Compound  Space group  Case  Method  Remark  Result
the transition state of the gas-phase oxidative addition Pt(acac)2 + N2H4 → Pt(acac)2(NH2)2  -  singlet path; acac: acetylacetonate  ωB97X-D3(BJ)  spin-contaminated  imag. freq. (abs. value) 626 cm⁻¹; overall charge on the first reactant's atoms by Hirshfeld (stockholder) partitioning -0.04 e; absolute net spin density on the first-reactant fragment 0.31
Ta(NH3)F5* dissociation into TaF5* + NH3* on the nitrogen-terminated (10-11) surface of ε-TaN  -  -  harmonic transition-state theory on optB88-vdW//rev-vdW-DF2  the same calculation in rev-vdW-DF2 missed its lab check on barriers  log10(k_f/s⁻¹) at 200 °C 6.1; log10(k_f/s⁻¹) at 300 °C 7.6; log10(k_f/s⁻¹) at 400 °C 8.7; base-10 logarithm of the per-site reverse rate constant in s⁻¹ at 300 °C and unit coverages 2.8
short-circuited TiN(111)/ZrO2(001)/TiN(111) capacitor with a polar Pca2_1 film and Ti-terminated electrodes  -  8 cation planes thick, rock-salt TiN strained to fit the film, abrupt single-domain model, polarization counted from cubic fluorite, with 1/2 O removed and 1/2 N added for each outermost cation at its top interface, polarized away from the top interface  RPBE on r²SCAN+rVV10 geometries  not checked against measurements; a band edge is near the Fermi level in r2SCAN+rVV10, so carriers may spill into the film  internal electric field along the film normal (positive along the polarization) -3.7 MV/cm
N on O's site near the interface of amorphous HfO2 on amorphous In3GaZn2O8  -  0.5 Å into the amorphous HfO2 from interface 1, at a site bonded to 2 Hf + 1 In + 1 Zn  HSE06  one site in one model  net spin magnetic moment in charge state +1 0.00 μB; distance from the N atom to its nearest bonded neighbor, O, in the +1 charge state 1.495 Å; IAO charge of the N atom, charge state +1 -0.77 e
Sb at the Cu(111)/TiN(111) coincidence interface with N-terminated TiN  -  1 solute per 0.66 nm², 4:3 surface unit cell match, twist angle 30°, TiN strain -2.4% and -2.4%  GGA-PBEsol  the same calculation in r2SCAN missed its lab check; an idealized interface, with no sites tried inside the TiN  ΔW_sep per solute atom (Rice-Wang), solute on the TiN fracture surface, negative for embrittlement -2.48 eV
alpha-quartz SiO2  P3221  C on Si's site next to Zr on Si's site, charge -1, spin 1/2, about C1 symmetry, nucleus: Zr with 5 O at 1.94 to 2.13 Å, part of the defect, 3.04 Å from the atom with the most spin  PBEsol on HSE06 geometries  a lower, rearranged state exists; the isotropic part lacks core polarization  ⁹¹Zr anisotropic hyperfine coupling constant b (A∥ = a + 2b) -3.63 MHz
gaseous Nb(SiMe3)F4  -  name: tetrafluoro(trimethylsilyl)niobium  G0W0@ωB97X-D3(BJ)//ωB97X-D3(BJ)  not checked against measurements  binding energy of occupied level 1 counted down from the HOMO, degenerate levels counted once 9.4 eV; binding energy of occupied level 2 counted down from the HOMO, degenerate levels counted once 11.4 eV; binding energy of occupied level 3 counted down from the HOMO, degenerate levels counted once 13.9 eV; binding energy of occupied level 4 counted down from the HOMO, degenerate levels counted once 14.1 eV; binding energy of occupied level 5 counted down from the HOMO, degenerate levels counted once 14.4 eV; binding energy of occupied level 6 counted down from the HOMO, degenerate levels counted once 14.4 eV
hexagonal GeO2  -  substitutional Mg on the Ge site, charge -1, spin 1/2, about C2 symmetry, nucleus: Ge with 4 O at 1.73 to 1.74 Å, 4.43 Å from the atom with the most spin, mean of 2 alike  PBEsol on HSE06 geometries  the isotropic part lacks core polarization  ⁷³Ge Fermi contact hyperfine interaction 0.68 MHz; anisotropic ⁷³Ge hyperfine coupling constant b (A∥ = a + 2b) 0.01 MHz
acetylacetone (enol) adsorbed on bare monoclinic ZrO2(001)  -  associative (non-dissociative) adsorption at 0.93 nm⁻²  HSE06-D3//r²SCAN+rVV10  the surface is metastable, as it has a lower form; at best metastable, as a reacted form is lower in r2SCAN+rVV10; a bond of the surface opens  adsorption energy, defined as E(adsorbate/surface) − E(surface) − E(free adsorbate) -2.95 eV
single vanadium adatom supported on monolayer SnS2 in the 1T phase  -  -  transition-state theory on PBEsol  the same calculation in r2SCAN+rVV10 missed its lab check on barriers; the prefactor is assumed, and may be tenfold off  surface-diffusion hop rate per path, lowest-barrier direction, 25 °C 8.2e-14 s⁻¹; surface-diffusion hop rate per path, lowest-barrier direction, 100 °C 1.6e-08 s⁻¹; surface-diffusion hop rate per path, lowest-barrier direction, 250 °C 0.019 s⁻¹; surface-diffusion hop rate per path, lowest-barrier direction, 400 °C 48 s⁻¹
4H-SiC  P63mc  Cl-Ti pair (Cl_C–Ti_Si), 4H polytype, charge -1, spin 1, on the quasi-cubic site of C and the quasi-cubic site of Si, about Cs symmetry, nucleus: C with 3 Si at 1.81 to 1.82 Å and 1 Ti at 2.05 Å, 2.05 Å from the atom with the most spin, mean of 3 alike  DD-PBE0 on HSE06 geometries  -  A_iso(¹³C) -5.96 MHz; axial component b of the carbon-13 hyperfine tensor (A∥ = a + 2b) 1.41 MHz; Voronoi spin population of the atom 0.038 electrons
outward O diffusion at NiSi(010) (Ni/Si termination)  -  axes b < a < c, weakest-bound atom of a 10.4 O atoms/nm² adlayer (6 per cell), rest left on the surface, from its most stable site within 2.15 Å below the surface to its most stable surface site  rev-vdW-DF2  not checked against measurements; a whole plane shifted sideways, so it may depend on the slab's size; metastable, as a structure with another adatom moved lies lower  zero-point-exclusive overall barrier height 1.10 eV; ΔZPE‡ -0.03 eV; prefactor of the rate constant at 300 °C 7.6e+12 s⁻¹